Calculated properties

Compound & Space group & Case & Method & Remark & Result \\
\hline
delafossite InCuO2 & R-3m & - & PBEsol & - & theoretical band-gap energy 0.36 eV \\
NbTi2Zr2N5 & Immm, No. 71 & (010) surface plane, 8.8 Å film & PBEsol & - & E_vac − EF 2.64 eV \\
SnSSe & P3m1, No. 156 & two-dimensional (2D) nanosheet, 5 layers & PBE+D3(BJ) & - & hole effective mass mh* harmonically averaged over directions 0.437 m_e \\
Ga8Te2Se3S3 & P3m1 & Fe substituting for Ga (site 2 of 8), 1 in 24 & PBE+D3(BJ) & doubtful: the moment doesn't fit the electron count, so bands are partly filled on this k-mesh & cell spin magnetic moment 3.915 μB; largest local spin magnetic moment μ_spin 2.892 μB \\
SnZr2GeO8 & I-42m, No. 121 & - & rigid-ion Morse (force field) & doubtful: the cell and its end members may not have kept one structure & ΔE_mix vs. I-42m Zr3GeO8 and I-42m Sn3GeO8 24.06 meV per atom \\
GaAlO3 & R3c, No. 161 & - & PBE & doubtful: it includes the strain energy of another functional's geometry & formation enthalpy -2.39 eV per atom \\
Ti2CO & R-3m, No. 166 & F-for-O substitution (F_O), 1 in 7 & PBEsol & - & DOS within ~0.4 eV of EF 0.417 states/eV per atom \\
SnHf2O6 & - & two-dimensional (2D) nanosheet & RPBE & - & conduction band minimum below the vacuum level 4.25 eV \\
SnMnCu2 & Ama2, No. 40 & (100) surface plane, 6.4 Å film & PBE & not the ground state & DOS within ~0.2 eV of EF 0.728 states/eV per atom; spin polarization near the Fermi level -28.47 %; largest local spin magnetic moment μ_spin 3.826 μB \\
Sc3In2GaN6 & C2/m & - & PBEsol & - & relative permittivity εr (electronic contribution, averaged over directions) 9.111; direction-averaged n(0) 3.018 \\
VWTiHfO8 & Pm, No. 6 & - & MACE-MPA-0 (machine-learned potential) & - & elastic Debye temperature θD 276.7 K \\
TiMoN & I41md & - & PBEsol & - & DOS within ~0.2 eV of EF 0.818 states/eV per atom; G_VRH 89.99 GPa; Hill Young's modulus EH 234.1 GPa; elastic stiffness coefficient c11 452.0 GPa; elastic stiffness coefficient c12 208.9 GPa; elastic stiffness coefficient c13 135.1 GPa \\